{"formula": "NaMgAs", "sg": "P4/nmm, No. 129", "case": "-0.5% strain applied along the [100] axis", "xc": "GW (G₀W₀@PBE)", "theoretical E_gap [eV]": 1.86}